monoclinic Co₄FeMg₁₈Ni₃ in #8
functional: PBE
formation energy: 0.08 eV per atom

anatase HfO2 in I41/amd
functional: r²SCAN+rVV10
remark: doubtful: it includes the strain energy of another functional's geometry
formation energy: -3.93 eV per atom
measured: HfO2 (phase not stated): formation enthalpy -1145 kJ/mol (298 K)

orthorhombic GeO₂Zn in #36
functional: LDA
remark: doubtful: it includes the strain energy of another functional's geometry
formation energy: -1.42 eV per atom

rhombohedral AlBiO₃ in #155
functional: MACE-MPA-0+D3(BJ) (machine-learned potential)
formation energy: -2.12 eV per atom

zinc-blende ZnS in F-43m
functional: SCAN
remark: doubtful: it includes the strain energy of another functional's geometry
formation energy: -0.98 eV per atom
measured: formation enthalpy -202.9 kJ/mol, or -1.051 eV/atom (sphalerite, 298 K)

MoTi3Ge4 in R3
functional: RPBE
remark: doubtful: it includes the strain energy of another functional's geometry
formation energy: -0.35 eV per atom

monoclinic Hf₃Si₄Zr in #6
functional: r2SCAN
formation energy: -0.89 eV per atom

hexagonal MoS₂Se₂W in #187
functional: MACE-MPA-0+D3(BJ) (machine-learned potential)
formation energy: -0.78 eV per atom

cubic CFe₂Zr in #225
functional: PBEsol
formation energy: 0.71 eV per atom

C14 TiZn2 in P63/mmc
functional: PET-OMat-S (machine-learned potential)
formation energy: -0.20 eV per atom

rhombohedral C₅Cr₄Nb in #166
functional: PET-OMat-S (machine-learned potential)
formation energy: 0.04 eV per atom

rhombohedral CoNiSi₄ in #166
functional: optB86b-vdW
remark: doubtful: it includes the strain energy of another functional's geometry
formation energy: -0.43 eV per atom